We ran r2SCAN+rVV10//rev-vdW-DF2 on the reaction Rh(Me-amd)(CO)2* → Rh(CH3NC(CH3)NCH2)(CO)2* + H* on Rh(111) precovered with 10.2 H per nm² (1.57 nm² cell, Me-amd: N,N'-dimethylacetamidinate) (remark: the same calculation in rev-vdW-DF2 missed its lab check on clean surfaces' barriers; the slab's lower magnetic state isn't used) and found that its energy of the transition state relative to the gas-phase reactant is -3.05 eV and its energy of the transition state less that on the clean surface, both relative to the gas is 0.35 eV.

When La on Hf's site next to Ta on Hf's site in HfO2 (Pca21) (in its lowest form at each charge) is calculated with r2SCAN (remark: the supercell may bias an open shell's anisotropy; not checked against measurements), the lowest principal value of the elastic dipole (positive if it expands the crystal) (charge -3, Fermi level at the valence band top) is 16.0 eV, the middle principal value of the elastic dipole (positive if it expands the crystal) (charge -3, Fermi level at the valence band top) is 21.0 eV and the highest principal value of the elastic dipole (positive if it expands the crystal) (charge -3, Fermi level at the valence band top) is 39.9 eV.

When a Si DB (3 N back-bonds) with Al on the Si site, Si₃N₄ on polar Al₀.₂₅Ga₀.₇₅N, near-interface (1.0 Å into amorphous Si₃N₄ from interface 2 (N face, (0001̄), of Al₀.₂₅Ga₀.₇₅N)) is calculated with r2SCAN (remark: one site in one model; shallow levels aren't counted), the stable charge across the gap of Al0.25Ga0.75N is 0.00 e.

We ran RPBE//r2SCAN+rVV10 on the etch step (*O)3SiF + HF(g) + iPrOH(g) → (*O)2SiF2 + *OH + CH3(CH(CH3)(OH))(g) (HF breaking the Si-O back bond, with iPrOH as the proton's relay) on noncrystalline SiO₂ surface with 4.1 OH per 100 Å² (central Si with r(Si–F) = 1.58 Å and r(Si–O) = 1.60, 1.61, 1.63 Å before reaction, scissile bond 1.61 Å, A_cell = 1.45 nm²) (remark: not checked against measurements; one patch of a glass that a learned potential made; one site of one small amorphous model; the reference surface relaxed to a lower form; the surface is metastable, as it has a lower form) and found that its co-adsorption energy of both molecules before reaction (negative if bound) is -0.40 eV.

When ring cleavage of surface-bound cyclo[C(CH₃)(NCH₃)N(CH₃)Si] to give the open-chain species SiC(CH₃)(NCH₃)₂* on Co(0001) is calculated with RPBE//rev-vdW-DF2 (remark: an earlier saddle may be higher; only an estimate, as no saddle converged), the activation barrier from the adsorbed reactant is 0.92 eV.

We ran DD-PBE0 on HSE06 geometries on the Si_Al–Nᵢ complex in 2H-AlN (charge -1, spin 1/2, about C1 symmetry, nucleus: Al with 4 N at 1.89 to 1.93 Å, 2.7 Å from the atom with the most spin) (remark: this charge is never the stable one; the isotropic part lacks core polarization) and found that its isotropic ²⁷Al hyperfine coupling a is -4.18 MHz and its axial ²⁷Al hyperfine coupling b (A∥ = a + 2b) is 6.32 MHz.

We ran HSE06 on polar orthorhombic (Pca21) HfO2 with Sc on 3.12% of the cation sites and P on 3.12% of the cation sites (stress-free, one quasi-random Hf30ScPO64 cell, single domain, axis 1 the long one and 3 along the polarization as counted from fluorite) (remark: not checked against measurements) and found that its piezoelectric constant e33 is -1.23 C/m², its piezoelectric constant e31 is -2.14 C/m², its piezoelectric constant e32 is -1.55 C/m², its piezoelectric constant e15 is -0.32 C/m² and its piezoelectric constant e24 is 0.50 C/m².

We ran transition-state theory with Eckart tunneling on PW6B95-D3(BJ)//ωB97X-D3(BJ) (ωB97X-V for some structures) on the exchange reaction W(CH₃)F₅(g) + Al(CH₃)₃(g) → W(CH₃)₂F₄(g) + Al(CH₃)₂F(g) (remark: not checked against measurements; in ωB97M-V at 300 °C it's limited by collisions, so only an upper bound; overstated, as the saddle lies below the reactants) and found that its log10 of the rate constant in cm³ molecule⁻¹ s⁻¹ (100 °C, high-pressure limit) is -9.5, its log10 of the rate constant in cm³ molecule⁻¹ s⁻¹ (200 °C, high-pressure limit) is -9.5, its log10 of the rate constant in cm³ molecule⁻¹ s⁻¹ (300 °C, high-pressure limit) is -9.4 and its log10 of the rate constant in cm³ molecule⁻¹ s⁻¹ (400 °C, high-pressure limit) is -9.5.

We ran HSE06 ΔSCF on r2SCAN+rVV10 geometries on a surface In atom (bonded to 3 As, and to N of the adsorbate; 0.4 Å below the adsorbate-free surface's top heavy atom) beside intact adsorbed SiMe3(NMe2) on clean (110) surface of In₀.₅Ga₀.₅As (adsorption density 0.69 nm⁻²) (remark: its lab check passed, but had no case like this; the alloy is an ordered stand-in) and found that its core-level In 3d5/2 binding-energy shift (relative to the substrate's own line) is 0.16 eV.

We ran PBE0-D3(BJ)//ωB97X-D3(BJ) on the gas-phase dissociative ionization e⁻ + Mg(OH)(hfac) → Mg(hfac) + OH⁺ + 2 e⁻ (hfac: hexafluoroacetylacetonato) (remark: not checked against measurements) and found that its thermochemical threshold energy at 0 K is 17.53 eV.

When the Ge_Si–O_C complex in 4H-CSi (4H polytype, charge +1, spin 1/2, on the hexagonal site of C and the quasi-cubic site of Si, about Cs symmetry, nucleus: Ge with 3 C at 1.93 Å, part of the defect and with the most spin) is calculated with DD-PBE0 on HSE06 geometries (remark: the isotropic part lacks core polarization), the isotropic ⁷³Ge hyperfine coupling a is -182 MHz and the axial ⁷³Ge hyperfine coupling b (A∥ = a + 2b) is -25.7 MHz.

We ran harmonic transition-state theory on RPBE//rev-vdW-DF2 on the reaction Si2Cl6* → SiCl2SiCl3* + Cl* on Si-terminated PtSi(011) (axes b < a < c) precovered with 3.8 CH3 per nm² (surface cell area 1.58 nm²) (remark: DFT didn't follow the whole path; may be too fast, as any rise to the separated fragments isn't counted; the reactant is unbound in this method, so this means little) and found that its log10 of the forward rate constant in s⁻¹ (200 °C) is 1.6, its log10 of the forward rate constant in s⁻¹ (300 °C) is 3.4 and its log10 of the forward rate constant in s⁻¹ (400 °C) is 4.7.

When an O atom (bonded to 3 Ga; 2.91 Å from the defect) at an O vacancy (charge +2; the missing O was bonded to 3 Ga; nearest metals Ga at 1.8 Å, Ga at 2.1 Å, Ga at 2.4 Å, Ga at 2.8 Å and Ga at 3.3 Å) in non-crystalline Ga₂O₃ is calculated with HSE06 on r2SCAN geometries (remark: such values missed their lab check; a learned potential made the glass; the structure isn't a minimum in HSE06; includes a lasting rearrangement of the glass), the quadrupole coupling C_Q of ¹⁷O is 5.49 MHz.

When a single Hf adatom on Cu(111) is calculated with r2SCAN+rVV10 (remark: this method missed its lab check on metal adatoms), the adsorption energy from the free atom (negative if bound) is -4.302 eV.

We ran HSE06 on the Ca_Ga–P_N complex in wurtzite GaN (P6₃mc, No. 186) (net spin moment: 0 μB for charge +3, 1 μB for charge +2, metastable defect configuration for charge +2) (remark: it has rearranged away from the named sites; one charge is never the lowest (negative U); the same atoms are lower as another defect) and found that its mass-weighted displacement ΔQ between the charge states (+3/+2) is 8.75 amu^½ Å and its largest displacement of an atom between the charge states (+3/+2) is 0.78 Å.

We ran r2SCAN on heavily oxygen-doped BAs (F-43m, 1.1×10²¹ dopant atoms/cm³ on 3.12% of the arsenic sites) (periodic array of neutral dopants, at the undoped r2SCAN lattice, site symmetry mm2) (remark: not checked against measurements; another form is close in energy, and other methods may prefer it) and found that its mean linear lattice strain if the cell were freed is -0.089 %, its linear lattice strain per dopant density is -0.78 Å³ and its calculated change in the band gap from the dopants' lattice strain alone is -0.003 eV.

When the homogeneous gas reaction AlF₃ + GeH₃ → AlF₂ + GeH₃F (abstraction route) is calculated with ωB97M-V//ωB97X-D3(BJ), the reaction enthalpy at 298 K is 119.4 kJ/mol, the Gibbs energy of reaction at 100 °C and 1 bar is 115.7 kJ/mol, the Gibbs energy of reaction at 200 °C and 1 bar is 114.8 kJ/mol, the Gibbs energy of reaction at 300 °C and 1 bar is 114.0 kJ/mol and the Gibbs energy of reaction at 400 °C and 1 bar is 113.3 kJ/mol.

When the Cl_O–Nb_Zr complex in m-O₂Zr (charge 0, spin 1, on the O site with 3 Zr at a mean 2.09 Å, about C1 symmetry, nucleus: Zr with 6 O at 2.04 to 2.26 Å and 1 Cl at 2.62 Å, 3.6 Å from the atom with the most spin) is calculated with HSE06 (remark: hardly checked against measurements for such a metal; the isotropic part is numerically unsure by about 3 MHz; the isotropic part lacks core polarization), the principal ⁹¹Zr hyperfine value (smallest in size) is -3.49 MHz, the principal ⁹¹Zr hyperfine value (middle in size) is -3.81 MHz and the principal ⁹¹Zr hyperfine value (largest in size) is -4.99 MHz.

When the W_Hf–Y_Hf complex in ordered Hf₀.₅Zr₀.₅O₂ (Pc, No. 7) (polar orthorhombic phase, Hf and Zr in alternate (001) planes, charge -1, spin 1, about C1 symmetry, nucleus: Y with 7 O at 2.16 to 2.35 Å, part of the defect, 3.51 Å from the atom with the most spin) is calculated with r2SCAN on HSE06 geometries, the net spin on the atom (in its Voronoi cell) is 0.002 electrons.

When an O vacancy with added 2 F near the interface of Si4O5N2 on Si(001) (4.7 Å into the amorphous Si4O5N2 from interface 1) is calculated with HISS (remark: one site in one model; the defect moves or rebonds away from this site; its rebonding leaves an atom further out short of a bond; its depth differs with its charge; not checked against measurements), the binding energy (positive if bound) relative to 2 free F atoms (Fermi level at the VBM of Si) is 12.29 eV and the binding energy (positive if bound) relative to 2 free F atoms (Fermi level at mid-gap of Si) is 13.00 eV.

When the ligand transfer F* + GeCl4 → Cl* + GeFCl3, which hands Cl to a top Ga atom (originally bonded to 5 F) on GaF₃(011̄2) slab at its fivefold-coordinated site (2.01 nm² surface cell) is calculated with transition-state theory on ωB97M-V//r2SCAN+rVV10 (remark: r2SCAN+rVV10 missed its lab check on barriers; the products lie above the transition state), the log10 of the rate of crossing the barrier in s⁻¹ (from the gas at 1 Torr, per free site, 350 °C) is 3.9, the log10 of the rate constant of crossing the barrier in s⁻¹ (from the adsorbed state, 150 °C) is 9.3, the log10 of the rate constant of crossing the barrier in s⁻¹ (from the adsorbed state, 250 °C) is 9.7 and the log10 of the rate constant of crossing the barrier in s⁻¹ (from the adsorbed state, 350 °C) is 10.0.

When Zn₂SnO₄ (P₄₁₂₂) with F at 3.1×10²¹ cm⁻³ on 6.25% of O sites (periodic array of neutral dopants, site beside 3 Zn and 1 Sn, at the undoped r2SCAN lattice, site symmetry 1, no SOC) is calculated with TASK on r2SCAN geometries (remark: the same calculation in HSE06 missed its lab check; another form is close in energy, and other methods may prefer it), the calculated change in the band gap on doping (between the host-like band edges) is -0.268 eV.

We ran r2SCAN on a Zn atom (bonded to 4 O; to 5 O without the defect; 3.78 Å from the defect) at interstitial H (charge +1; as a hydroxyl; nearest metals Zn at 2.4 Å, Zn at 2.6 Å, In at 2.7 Å, In at 2.9 Å and In at 2.9 Å) in amorphous In-Zn oxide (In:Zn = 2:1) (remark: not checked against measurements; a learned potential made the glass; without the cell's charged background, about 0.2 eV higher per unit of positive charge; with the core hole its sign may differ) and found that its initial-state Zn 1s binding-energy shift (relative to its element's mean in the defect-free film) is -0.22 eV and its initial-state Zn 1s binding-energy shift (relative to the same atom without the defect) is 0.27 eV.

We ran PBEsol on anti-site disordering in cubic AlCo (Pm3̄m, No. 221) (long-range order parameter S = 0.91 (S = 1 fully ordered, S = 0 fully random), ferromagnetic starting moments) (remark: from only two cells; a cell was relaxed with other moments than it ended with) and found that its typical distance from Al to the nearest Al is 2.77 Å, its typical distance from Al to the nearest Co is 2.42 Å and its typical distance from Co to the nearest Co is 2.81 Å.